Simulation summary

amorphous InGaZnO$_4$ with a low mass density of 5.24 g cm⁻³, O atom (bonded to 2 In and 2 Zn; 3.84 Å from the defect) at an O vacancy holding two H (charge +2; as one H on metal and a hydroxyl; the missing O was bonded to 2 Ga and 1 Zn; nearest metals Ga at 1.9 Å, Ga at 1.9 Å, Zn at 2.6 Å, In at 3.6 Å and Ga at 3.8 Å)
functional: r²SCAN
remark: not checked against measurements; a learned potential made the glass; without the cell's charged background, about 0.2 eV higher per unit of positive charge; with the core hole its sign may differ
O 1s XPS binding energy shift (initial-state approximation) referenced to the mean of all O sites in the defect-free film: -0.23 eV
initial-state contribution to the O 1s binding energy shift, referenced to the same atom with no defect present: -0.02 eV

neutral Si–O bond hydrolysis in SiF$_3$–OSi(OSiH$_3$)$_3$ (SiO$_2$ cluster model) in water, +3 explicit H2O, pure H2O, associative
functional: r²SCAN-D4/SMD//B3LYP-D4
remark: this method missed its lab check
ΔG(INT3, adduct) vs. separated reactants at 25 °C: 10.1 kJ mol⁻¹
relative Gibbs energy of TS4 (Si-O bond breaking, 25 °C, separated reactants set to zero): 25.7 kJ mol⁻¹
ΔG of the product complex vs. separated reactants (25 °C): 15.0 kJ mol⁻¹